First-principles data

Compound	Case	Method	Remark	⁶⁷Zn quadrupolar coupling constant C_Q [MHz]
am-InGaZnO₄	Zn atom (bonded to 4 O; 3.88 Å from the defect) at interstitial H (charge -1; as H on metal; nearest metals Zn at 1.7 Å, In at 1.9 Å, Zn at 2.6 Å, Zn at 3.4 Å and Ga at 3.4 Å)	HSE06 on r2SCAN geometries	such values missed their lab check; a learned potential made the glass; usually not the lowest form at this charge	-9.8